Computed values

N₆Sc₂TaTi₃ in C2/m | DFT (r2SCAN) | Im ε_inter at ħω = 0.5 eV 156 | Im ε_inter at ħω = 0.75 eV 57 | Im ε_inter at ħω = 1 eV 19 | Im ε_inter at ħω = 1.25 eV 9.2 | Im ε_inter at ħω = 1.5 eV 5.5 | Im ε_inter at ħω = 2 eV 2.7
BaMnPr₂S₅ in I4/mcm | DFT (r2SCAN) | Néel temperature TN with the 4f magnetic moments neglected 76 K | magnetic ordering temperature in the mean-field approximation with 4f moments omitted 107 K | paramagnetic Curie temperature θp with 4f moments omitted -106 K | bandwidth of spin-wave excitations 11 meV | spin-wave velocity vsw (maximum) 8.6 km/s | velocity of the slowest spin waves 4.9 km/s
C₄H₂O₄Pb in P2₁/c | r2SCAN+rVV10 | dE_g/dP -26.8 meV/GPa | computed V(dE_g/dV) 0.57 eV | computed hydrostatic deformation potential of the lowest direct gap (dE/d ln V) 0.57 eV | K 21.1 GPa
GdLiSi₂ in Pnma | DFT (r2SCAN) | Gd local moment 7.12 μB
O₆Pb₃W in P2₁/c | r2SCAN with spin–orbit coupling | valence-band spin splitting 0.00 meV | k-linear spin-splitting coefficient of the valence band 0.00 eV Å | CB spin splitting 0.00 meV | coefficient α of the linear-in-k spin splitting in the conduction band 0.00 eV Å
Ga₂Sr₂Zn₃ in C2/m | DFT (r2SCAN) | average Bader charge of Sr 1.36 e | average Bader charge of Zn -0.43 e | average Bader charge of Ga -0.72 e
CoHf₂Ir in P4/mmm | DFT (r2SCAN) | magnetization M 0.03 μB per atom
BaFeN₃ in Pmc2₁ | DFT (r2SCAN) | computed lowest direct bandgap 0.71 eV